trigonal InGeAsS (P3m1), wavelength: 580, thickness: 500, diameter: 5, bias: 0, gap: HSE06, bands: semilocal
functional: a photodiode's simulation (drift-diffusion, with HSE06's gap and AMSET on r2SCAN's bands)
photodiode bandwidth: 51.72 GHz
quantum efficiency at 580 nm: 100 %
bandwidth-efficiency product: 51.59 GHz
saturation current density: 4191.5 A/cm²

Cs2NaNi2PtRhTe6 (C2/m)
functional: r2SCAN+rVV10
formation energy: -0.6 eV per atom

GeSb2O5 (Cmc21)
functional: vdW-DF-cx
density: 5.85 g/cm³
energy above competing phases: 46 meV/atom

tetragonal CuMoTi2(103) (P4/mmm)
functional: r2SCAN
work function: 4.1 eV

rhombohedral Rh3Li2As (R-3m)
functional: r2SCAN
volume: 15 Å³ per atom

KB3S5 (P1)
functional: r2SCAN+rVV10
energy above competing phases: -10 meV/atom

ZnTa2O6 (P-3)
functional: HSE06
static dielectric constant: 36
lab value: ZnTa2O6 (Pbcn): static permittivity 38 (ceramic, 298 K)

GeSiC2 (P-4m2), carriers: electrons
functional: full matrix elements in PBEsol, on HSE06's bands
electron mobility from full matrix elements: 1500 cm²/(V s)

monoclinic GeSe (C2/m)
functional: an independent-particle absorption spectrum (r2SCAN, shifted to HSE06's gap)
calculated height of the onset of absorption above the band gap: 0.75 eV
birefringence at 589 nm: 0.860
refractive index at 589 nm: 3.54
lab value: GeSe (Pnma): refractive index 4.25 (at 589 nm)

rhombohedral Bi2SeS2 (R-3m), temperature: 900, bands: hse06, carriers: holes, doping: 19
functional: strained cells' levels (r2SCAN, without spin-orbit coupling)
holes' deformation potential: 3.6 eV

rhombohedral BeSi4C4 (R3m)
functional: r2SCAN
density: 3.00 g/cm³
energy above competing phases: 182 meV/atom
cohesive energy: 5.98 eV/atom

orthorhombic GaY2Si (Amm2)
functional: r2SCAN
bulk modulus: 82 GPa

orthorhombic Au2Ag2SiSe4 (I222)
functional: r2SCAN+rVV10
density: 7.53 g/cm³
energy above competing phases: 34 meV/atom
cohesive energy: 3.50 eV/atom

rhombohedral Al4Ga3 (R-3m), spin-orbit: if heavy
functional: phonons alone in r2SCAN, at 300 K
phonon-limited resistivity at 300 K: 6.98 μΩ cm
mean free path of electrons at 300 K in r2SCAN, with any correction for spin-orbit coupling: 11.1 nm

monoclinic ScTbSe2 (C2/m)
functional: r2SCAN
formation energy: -1.9 eV per atom

monoclinic V2NaCsSi4O12 (C2/m), temperature: 300
functional: Boltzmann equation in r2SCAN+U
mean width of the phonons, as a share of their frequency, in r2SCAN+U at 300 K: 1.0 %
share of the lattice thermal conductivity that is tunnelling between modes at 300 K by the Boltzmann equation in r2SCAN+U: 4.34 %

hexagonal SnNaP (P6_3mc), temperature: 300
functional: Boltzmann equation in r2SCAN+rVV10
mean lattice thermal conductivity at 300 K by the Boltzmann equation in r2SCAN: 3.92 W/(m K)
lattice thermal conductivity in r2SCAN with dispersion forces at 300 K in the worst direction: 1.69 W/(m K)
ratio of the lattice thermal conductivity in r2SCAN with dispersion forces at 300 K in the best direction to that in the worst: 3
mean width of the phonons, as a share of their frequency, in r2SCAN with dispersion forces at 300 K: 2.9 %
share of the lattice thermal conductivity that is tunnelling between modes at 300 K by the Boltzmann equation in r2SCAN: 1.88 %

tetragonal InZn2AgSe4 (I-42m)
functional: r2SCAN
density: 5.50 g/cm³
energy above competing phases: 16 meV/atom
cohesive energy: 2.97 eV/atom

monoclinic RaGeAs2 (P2_1/c)
functional: HSE06+D3
calculated least direct gap: 1.03 eV
calculated band gap with spin-orbit coupling: 0.97 eV
density: 6.50 g/cm³
energy above competing phases: 35 meV/atom

Na3BiSe3 (P213)
functional: r2SCAN
volume: 26 Å³ per atom

monoclinic Zn2IBr5 (C2)
functional: r2SCANh
remark: without LO-TO splitting
highest zone-center phonon frequency: 224 cm⁻¹

monoclinic Al2PbO4 (P2_1)
functional: r2SCAN
density: 5.46 g/cm³
energy above competing phases: 25 meV/atom
cohesive energy: 5.75 eV/atom
lab value: density 5640 kg/m³

hexagonal Ga4LaCa(11-24) (P6/mmm)
functional: r2SCAN+rVV10
surface energy: 1.2 J/m²

triclinic SnCd3Hg3TlAs3Se12 (P1)
functional: r2SCAN+rVV10
shear modulus: 8 GPa
Young's modulus: 21 GPa

Mg3Hf2N4 (R-3m)
functional: r2SCAN
ratio of the second-greatest to the greatest of the three principal plasma energies: 1
share of sunlight that a flat surface absorbs: 67 %
transmittance of daylight through a film 10 nm thick: 80 %
plasmonic quality −ε1/ε2 at 633 nm: 0.00
reflectance at 633 nm: 19 %
contrast of the reflectance between polarisations at 633 nm: 5 points

PbPtSe3 (Pnma), temperature: 600, bands: hse06, carriers: electrons, doping: 19
functional: perturbation theory (r2SCAN)
electronic permittivity, as AMSET was given it: 18.9

tetragonal Ga2ZnGeN4 (I-42m), temperature: 300, grain: 20
functional: Boltzmann equation in r2SCAN
mean lattice thermal conductivity at 300 K by the Boltzmann equation in r2SCAN: 88.61 W/(m K)
lattice thermal conductivity in its worst direction at 300 K by the Boltzmann equation in r2SCAN: 86.92 W/(m K)
ratio of the best direction's lattice thermal conductivity to the worst's at 300 K by the Boltzmann equation in r2SCAN: 1.06
mean width of the phonons, as a share of their frequency, at 300 K by the Boltzmann equation in r2SCAN: 0.39 %
share of the lattice thermal conductivity that is tunnelling between modes at 300 K by the Boltzmann equation in r2SCAN: 0.20 %
mean lattice thermal conductivity in r2SCAN at 300 K in grains of 20 nm: 11.1 W/(m K)

Bi2Ge2O7 (Fd-3m)
functional: HSE06
volume: 12 Å³ per atom

rhombohedral W6VO12 (R3)
functional: r2SCAN
density: 9.16 g/cm³
energy above competing phases: 39 meV/atom
cohesive energy: 6.62 eV/atom

tetragonal ZnCdSi2P4 (I-4), temperature: 300, mass of: Zn, mass: 9.0
functional: Boltzmann equation in PET-MAD, on a structure that the potential relaxed and DFT didn't, with Zn's mass set to 9
mean lattice thermal conductivity at 300 K by the Boltzmann equation in a learned potential, with one element's mass changed: 16.10 W/(m K)
lattice thermal conductivity in its best direction at 300 K by the Boltzmann equation in a learned potential, with one element's mass changed: 16.54 W/(m K)
lattice thermal conductivity in its worst direction at 300 K by the Boltzmann equation in a learned potential, with one element's mass changed: 15.22 W/(m K)
ratio of the best direction's lattice thermal conductivity to the worst's at 300 K by the Boltzmann equation in a learned potential, with one element's mass changed: 1.09
mean lattice thermal conductivity with one isotope of each element at 300 K by the Boltzmann equation in a learned potential, with one element's mass changed: 16.55 W/(m K)
mean width of the phonons, as a share of their frequency, at 300 K by the Boltzmann equation in a learned potential, with one element's mass changed: 0.59 %

orthorhombic CuYSi2(170) (Cmcm)
functional: r2SCAN+rVV10
surface energy: 1.4 J/m²

Ba2Nb5O9 (P4/mmm)
functional: G0W0 from r2SCAN
narrowing of the bands at the Fermi level by G0W0 from r2SCAN: -2 %
occupied bandwidth by G0W0 from r2SCAN: 9.07 eV
quasiparticle weight Z at the Fermi level by G0W0 from r2SCAN: 0.65